Simulation summary

DFT-PBEsol predicts that an indium-for-germanium substitution (In_Ge) (4-fold site) in ordered LaZn₂Sn₀.₅Ge₁.₅ [C222] (1 in 9) has a lattice constant a of 6.344 Å, a lattice constant b of 6.315 Å, a lattice constant c of 10.16 Å, a mean distance from the doped site to its 4 nearest neighbours of 2.711 Å and a change in volume per atom of 0.905 %.
DFT (r2SCAN) predicts that Al substituting for Zn (site 1 of 2) in Ca2Zn3 [Immm] (8.33% Al) has a lattice constant a of 4.449 Å, a lattice constant b of 5.341 Å, a lattice constant c of 9.477 Å, a mean distance from the doped site to its 4 nearest neighbours of 2.626 Å and a change in volume per atom of 0.497 %.